First-principles data

Q: What does PBE0-D3(BJ)//ωB97X-D3(BJ) give for electron-impact ion-pair formation of Co⁺ and F⁻ from gas-phase CoF (remark: not checked against measurements; a ground state's spin is unsure)?
A: The thermochemical threshold at 0 K is 8.93 eV.

Task: estimate the ωB97M-V//ωB97X-D3(BJ) result for electron-impact polar dissociation of Pt(OAc) gas to OAc⁻ + Pt⁺ (remark: not checked against measurements; includes a large, rough spin-orbit shift).
Answer: thermochemical threshold at 0 K 8.50 eV

Q: What does ωB97M-V//ωB97X-D3(BJ) give for the gas-phase dissociative electron attachment e⁻ + CoF(OH) → CoF⁻ + OH (remark: not checked against measurements)?
A: The thermochemical threshold at 0 K is 2.80 eV.

Q: What does PBE0-D3(BJ)//ωB97X-D3(BJ) give for the gas-phase dissociative electron attachment e⁻ + GeCl2(OiPr) → GeCl2 + OiPr⁻ (remark: not checked against measurements)?
A: The thermochemical threshold at 0 K is 0.11 eV.

Task: estimate the PBE0-D3(BJ)//ωB97X-D3(BJ) result for the gas-phase ion-pair formation e⁻ + Mg(NH2)(NEt2) → Mg(NEt2)⁺ (rearranged) + NH2⁻ + e⁻ (remark: not checked against measurements).
Answer: thermochemical threshold at 0 K 9.52 eV

Task: estimate the B2GP-PLYP-D3(BJ)//ωB97X-D3(BJ) result for the gas-phase dissociative electron attachment e⁻ + SiMeCl2 → SiMeCl + Cl⁻ (remark: not checked against measurements).
Answer: thermochemical threshold at 0 K -0.14 eV

Task: estimate the ωB97M-V//ωB97X-D3(BJ) result for gas-phase dissociative attachment (e + Si(NH<sub>2</sub>) → NH<sub>2</sub> + Si⁻) (remark: not checked against measurements).
Answer: thermochemical threshold at 0 K 3.15 eV

Task: estimate the B2GP-PLYP-D3(BJ)//ωB97X-D3(BJ) result for gas-phase negative ion formation via e⁻ + RuOI<sub>2</sub> → RuOI⁻ + I (remark: not checked against measurements; a ground state's spin is unsure).
Answer: thermochemical threshold at 0 K 0.38 eV

Q: What does PBE0-D3(BJ)//ωB97X-D3(BJ) give for the gas-phase dissociative electron attachment e⁻ + MoMeCl → MoMe + Cl⁻ (remark: not checked against measurements)?
A: The thermochemical threshold at 0 K is 0.48 eV.

Q: What does CCSD(T)//ωB97X-D3(BJ) give for the gas-phase dissociative ionization e⁻ + IrHCl3 → IrCl3 + H⁺ + 2 e⁻ (remark: not checked against measurements)?
A: The thermochemical threshold at 0 K is 16.25 eV.

Q: What does r2SCAN-D4//ωB97X-D3(BJ) give for the gas-phase dissociative electron attachment e⁻ + MgFCl → MgF + Cl⁻ (remark: not checked against measurements)?
A: The thermochemical threshold at 0 K is 1.10 eV.

Q: What does CCSD(T)//ωB97X-D3(BJ) give for the gas-phase dissociative ionization e⁻ + Sn(NEtMe) → Sn + NEtMe⁺ (rearranged) + 2 e⁻ (remark: not checked against measurements; an atom's spin-orbit lowering may be too small)?
A: The thermochemical threshold at 0 K is 7.78 eV.